DFT results

With HSE, we obtain for an O vacancy with added N near the interface of amorphous SiO2 on amorphous InGaZnO4 (model 2) (0.5 Å into the amorphous InGaZnO4 from interface 1) (remark: one site in one model; shallow levels aren't counted; the passivant doesn't stay bonded at the defect; includes a wider rearrangement of the stack; a more oxidized form may be more stable; a charge that is stable in HSE06 wasn't tried in r2SCAN) an equilibrium trap charge state with EF at Ev of a-InGaZnO4 of 5 e.